DFT results

Calculations on gaseous MgI with PBE0-D3(BJ) yield a molecular dipole of 3.28 D, a highest occupied molecular orbital (HOMO) energy of -5.68 eV, a computed HOMO/LUMO gap, ΔE_H-L of 2.75 eV, a vibrational zero-point energy of 1.8 kJ mol⁻¹, a molar entropy under standard conditions of pressure, 298 K of 253 J/(mol K) and an ω of the strongest IR band (harmonic) of 308 cm^-1.
Calculations on an O atom (bonded to 3 In; 3.54 Å from the defect) at an O vacancy (charge 0; the missing O was bonded to 3 In and 1 Ga; nearest metals Ga at 1.6 Å, In at 1.9 Å, In at 2.4 Å, In at 2.5 Å and In at 3.7 Å) in amorphous InGaO_x (In/Ga = 3/1) with r2SCAN (remark: not checked against measurements; a learned potential made the glass; with the core hole its sign may differ) yield an initial-state O 1s core-level shift (CLS) from the mean O binding energy in the defect-free film of -0.30 eV and an initial-state oxygen 1s core-electron binding energy minus that of the same atom without the defect of 0.05 eV.
With harmonic transition-state theory on optB88-vdW//rev-vdW-DF2, we obtain for the reaction BF2* → BF* + F* on Mo(321) precovered with 23.4 B per nm² (1.11 nm² cell) (remark: the same calculation in rev-vdW-DF2 missed its lab check on clean surfaces' barriers; the surface itself rearranges; the layer rearranges into a lower form than its reference; the layer has a lower arrangement that the search missed; the barrier may be too high, as the path starts above the reactants' lowest state) a log10 of the site-normalized backward rate constant in s⁻¹ at unit coverages, 300 °C of 3.7.
Calculations on one H2O molecule in HfO2 with an amorphous structure (at one cell's lowest site, centred 2.21 Å from the nearest atom of the undisturbed glass, closest contact H to O 1.47 Å) with r2SCAN+rVV10 (remark: not checked against measurements; a learned potential made the glass; bonds of the glass change; for the intact gas, which may also react with the glass) yield a gas insertion energy E_ins (w.r.t. the free gas, negative for binding) of -0.59 eV and a vibrational zero-point contribution to the solution energy E_sol of 0.13 eV.
Calculations on the reaction [C4H9S]* + Zr(NMe2)4 → NMe2* + [C4H9S]Zr(NMe2)3 (Zr(NMe2)4 = tetrakis(dimethylamido)zirconium) at a full inhibitor layer of butanethiol (bound by BuSH → C4H9S* + ½ H2; 5.6 per nm²), less one molecule per cell, on bare TiN(100) surface (1.78 nm² cell) with r2SCAN+rVV10 (remark: not checked against measurements; a higher saddle may lie on the way; from a constrained structure, not a true saddle; the reference layer relaxed to a lower form) yield an apparent barrier (transition state vs. separated reactants) of 2.46 eV.
With LDA on r2SCAN+rVV10 geometries, we obtain for a slab model of the tetragonal Hf0.5Zr0.5O2 (001) surface (P42/nmc, free-standing, 7 cation layers) (indexed on a 3.6 × 3.6 × 5.2 Å cell, Hf and Zr in alternate planes, bare) (remark: not checked against measurements) a surface formation energy (mean of both faces) of 1.70 J/m^2, a relative energy ΔE referenced to monoclinic P21/c bulk of 473.0 meV per cation, an energy of the uncleaved crystal above the bulk monoclinic phase (space group P21/c) of 84.5 meV per cation and a vacuum-level difference ΔE_vac between the two sides (absolute value) of 0.01 eV.
With PBE0-D3(BJ)//ωB97X-D3(BJ), we obtain for the addition MoO2I2(g) + SiH4(g) → Mo(SiH3O)(OH)I2(g) (remark: not checked against measurements) a ΔH‡(298 K) relative to separated reactants on the singlet surface of 156.1 kJ mol⁻¹.
With LDA, we obtain for perovskite SrTiO3 ((001) film clamped to the lattice of LaNiO3, space group I4cm, pseudocubic axes a ≤ b, single domain at 0 K and fixed strain) (remark: the same calculation in r2SCAN+rVV10 missed its lab check; the cell is polar, so this may be a frozen ferroelectric's response; omits the quantum motion that keeps real SrTiO3 non-polar) a mean static dielectric constant ε_0 of 75.6, a through-thickness static relative permittivity of 64.6, a total (electronic + ionic) dielectric constant along a of 81.1, a b-axis static dielectric constant of 81.1 and a total (ionic + electronic) dielectric constant in the c direction of 64.6.
With HSE06 ΔSCF on r2SCAN+rVV10 geometries, we obtain for an N atom (bonded to 2 C and Ge; one of 4 alike) of gaseous tetrakis(dimethylamino)germane (Ge(NMe2)4) (isolated molecule) a N 1s ionization potential (IP, relative to vacuum, aligned to one experimental line) of 403.65 eV and a N 1s CLS relative to N coordinated to 3 H in an isolated NH3 molecule of -1.87 eV.
Calculations on Al(C2H5)3 adsorbed on Al/Sc-terminated Al3Sc(111) with rev-vdW-DF2 yield a minimum Al-Al bond length between adsorbate and surface of 2.91 Å, a shortest Al–Sc bond length between adsorbate and surface of 3.05 Å, a shortest C–Sc bond length between adsorbate and surface of 2.64 Å, a shortest H–Sc bond length between adsorbate and surface of 2.15 Å, a length of the longest Al-C bond within the adsorbed species of 2.06 Å and a longest intra-adsorbate C-C bond length of 1.54 Å.
Calculations on an O atom (bonded to 4 In; 3.01 Å from the defect) at interstitial H (charge +1; as a hydroxyl; nearest metals In at 2.5 Å, In at 2.6 Å, In at 2.7 Å, In at 2.8 Å and In at 3.0 Å) in amorphous In2O3 with r2SCAN (remark: not checked against measurements; a learned potential made the glass; without the cell's charged background, about 0.2 eV higher per unit of positive charge; with the core hole its sign may differ) yield an initial-state O 1s core-level shift (CLS) from the mean O binding energy in the defect-free film of -0.01 eV and an initial-state oxygen 1s core-electron binding energy minus that of the same atom without the defect of -0.22 eV.
With r2SCAN, we obtain for S substituting for Si at the coincidence interface of tetragonal MoSi2(110) with N-terminated wurtzite AlN(000-1) (most stable site, one solute atom per 0.71 nm², matched at 4:9 surface cells, rotated by 0.1°, AlN strained by -2.8% and -3.1%) (remark: an idealized interface, with no sites tried inside the AlN) a minimum S-Si distance from the solute of 2.23 Å, a minimum S-Mo distance from the solute of 2.53 Å, a q_Bader of the S solute of -1.10 e and a volume of the Voronoi polyhedron around the S solute of 16.6 Å3.